Calculated properties

tetragonal Nb-Co compound Nb$_{4}$Co (I4/m, tetragonal) / DFT (r2SCAN) / DOS near E$_{F}$ (about ±0.2 eV): 0.856 states/eV per atom
tetragonal titanium germanide (TiGe$_{2}$) (I4/mmm, tetragonal) / DFT (LDA) / DOS near E$_{F}$ (about ±0.2 eV): 0.904 states/eV per atom / average Fermi velocity: 4.255 10⁵ m/s
rhombohedral Pt-Al compound PtAl$_{4}$ (R-3m, rhombohedral), fixed NiAl$_{4}$ cell / LAK / DOS near E$_{F}$ (about ±0.2 eV): 0.328 states/eV per atom
ScRuCoIn (F-43m) / GAM / DOS near E$_{F}$ (about ±0.2 eV): 1.306 states/eV per atom / average Fermi velocity: 2.207 10⁵ m/s / isotropic shear modulus μ (Hill approximation): 70.29 GPa / Young's modulus (Voigt–Reuss–Hill average): 178.5 GPa / second-order elastic constant C$_{11}$: 199.5 GPa / second-order elastic constant C$_{12}$: 94.13 GPa
P-AlCTi$_{3}$ / optB88-vdW / DOS near E$_{F}$ (about ±0.2 eV): 0.601 states/eV per atom
cubic Nb-V-Mn compound Nb$_{2}$VMn (Fm-3m, cubic) / PBEsol+SOC / DOS near E$_{F}$ (about ±0.2 eV): 1.071 states/eV per atom
trigonal C$_{4}$CrHfSi$_{2}$ (P3m1, trigonal) / MS-PBEl / DOS near E$_{F}$ (about ±0.2 eV): 0.061 states/eV per atom / spin polarisation of the electronic states near the Fermi level: 95.63 % / maximum spin magnetic moment on a single atom: 2.070 μ_B
ZrTa (P4/nmm), on the lattice of ZrMo / SOGGA / DOS near E$_{F}$ (about ±0.2 eV): 1.249 states/eV per atom / average Fermi velocity: 4.404 10⁵ m/s
TiMo2Al2 (P4/mbm) / HSEsol+SOC / DOS near E$_{F}$ (about ±0.2 eV): 0.153 states/eV per atom
CdZnGe2Bi4 (I-4), -4.5% biaxial strain in the (001) plane / optB88-vdW / DOS near E$_{F}$ (about ±0.2 eV): 0.165 states/eV per atom / strain energy: 18.78 meV/atom / average in-plane stress (tensile positive): -1.980 GPa
trigonal Zn-Zr compound ZnZr (P-3m1, trigonal), fixed MgZr cell / LAK / DOS near E$_{F}$ (about ±0.2 eV): 0.666 states/eV per atom / average Fermi velocity: 3.208 10⁵ m/s
tetragonal Sr-Mg-Ag compound SrMgAg (I4/mmm, tetragonal) / LDA+SOC / DOS near E$_{F}$ (about ±0.2 eV): 0.704 states/eV per atom
orthorhombic palladium indium antimonide (PdInSb) (Fmmm, orthorhombic) / DFT (r2SCAN) / DOS near E$_{F}$ (about ±0.2 eV): 0.347 states/eV per atom / polarization-averaged intraband plasma energy: 5.781 eV / direction-averaged ρλ: 13.17 10⁻¹⁶ Ω m²
cubic W-Mo-Pt-Al compound WMoPtAl (F-43m, cubic) / DFT (r2SCAN) / DOS near E$_{F}$ (about ±0.2 eV): 0.706 states/eV per atom / average Fermi velocity: 3.699 10⁵ m/s
monoclinic PtS$_{2}$Se$_{2}$Ti (C2/m, monoclinic), fixed SnPtS$_{2}$Se$_{2}$ cell / rVV10 / DOS near E$_{F}$ (about ±0.2 eV): 0.382 states/eV per atom
orthorhombic titanium vanadium carbide (TiV$_{3}$C$_{4}$) (Pmm2, orthorhombic) / DFT (r2SCAN) / DOS near E$_{F}$ (about ±0.2 eV): 0.536 states/eV per atom